Computed values

[GGA-PBEsol] polar orthorhombic (Pca21) ZrO2 with Te on 6.25% of the cation sites, stress-free, one quasi-random Zr30Te2O64 cell, uniform polarization reversal with the polar and spacer layers swapping roles (remark: not checked against measurements): E_reversed − E_initial (dopants fixed in place) = 0.0 meV per formula unit, c-axis spontaneous polarization, half the polarization change on switching = 50.4 μC cm⁻²